{"compound": "tetragonal BiAu3Mg2", "space_group": "P4/mmm", "system": "(101) slab, d_slab = 6.3 Å", "method": "DFT (r2SCAN)", "work function [eV]": 3.70}
{"compound": "monoclinic Sn2Au4La3", "space_group": "C2/m", "system": "(010) slab, d_slab = 9.4 Å", "method": "HSE03", "work function [eV]": 3.54}
{"compound": "SnGe8C", "space_group": "R3m", "system": "(11-20) surface, 5.9 Å film", "method": "SOGGA", "work function [eV]": 4.34}
{"compound": "Ba8Sr6Ir", "space_group": "R-3", "system": "(11-20) surface, 11.4 Å film", "method": "hybrid DFT (HSE06)", "work function [eV]": 2.41}
{"compound": "gamma-zirconium monohydride", "space_group": "P42/mmc", "system": "(101) slab, d_slab = 8.1 Å", "method": "DFT-PBEsol", "work function [eV]": 3.98}
{"compound": "HfZr2Rh3", "system": "(001) film, about 15 Å thick (on the ordered crystal's own axes), with Ni for the outermost Rh", "method": "hybrid DFT (HSE06)", "work function [eV]": 3.51}
{"compound": "orthorhombic Ni2W", "space_group": "Immm", "system": "(110) slab, d_slab = 6.4 Å", "method": "WC", "work function [eV]": 4.88}
{"compound": "tetragonal AgPdY2", "space_group": "P4/mmm", "system": "(110) slab, d_slab = 19.8 Å", "method": "hybrid DFT (HSE06)", "work function [eV]": 3.19}
{"compound": "NbTa10", "system": "(001) surface slab, ~7 Å thick ({510} of the parent cubic lattice), outermost Ta replaced by W", "method": "hybrid DFT (HSE06)", "work function [eV]": 3.84}
{"compound": "tetragonal NbTi4N4", "space_group": "I4/m", "system": "(100) slab, d_slab = 13.3 Å", "method": "DFT-PBEsol", "work function [eV]": 3.00}
{"compound": "ZnAgHf", "system": "(10-10) surface slab, thickness t ≈ 13 Å (ordered-cell indices)", "method": "hybrid DFT (HSE06)", "work function [eV]": 4.15}
{"compound": "Ni4ZnO5", "space_group": "Immm", "system": "(001) surface, 21.9 Å film", "method": "DFT-PBEsol", "remark": "not the ground state; doubtful: the cells may be in different spin or electronic states, so their differences needn't come from the stated change", "work function [eV]": 4.60}
{"compound": "Sc3Rh", "space_group": "Pnma", "system": "(110) surface, 7.8 Å film", "method": "hybrid DFT (HSE06)", "work function [eV]": 3.63}
{"compound": "AlNiPt2Co2", "system": "(010) surface slab, ≈7-Å-thick layer with the outermost Al substituted by Fe, indices in the ordered crystal's lattice basis", "method": "DFT-PBEsol", "work function [eV]": 4.99}
{"compound": "rock salt scandium monoarsenide", "space_group": "Fm-3m", "system": "(001) slab, d_slab = 8.1 Å", "method": "r2SCAN+SOC", "work function [eV]": 4.09}
{"compound": "Mn2Fe2Co", "space_group": "R-3m", "system": "(10-11) surface, 8.4 Å film", "method": "DFT-PBEsol", "remark": "doubtful", "work function [eV]": 4.41}